Formula & Space group & Functional & Mass per unit volume [g/cm³] & Energy relative to competing phases [meV/atom] \\
\hline
trigonal ordered Cd0.25Zn0.75O & No. 156 & r2SCAN & 6.02 & 56 \\